First-principles data

1. Ra2P2S6 in P2_1/c, #14: r²SCAN+rVV10 mass per unit volume 4.46 g/cm3, formation energy with respect to competing phases -64 meV per atom, energy of cohesion 4.26 eV per atom
2. Li3CuGa2Al2Ge8N16 in Pm, #6: r2SCAN mass per unit volume 5.16 g/cm3, formation energy with respect to competing phases 28 meV per atom, energy of cohesion 4.58 eV per atom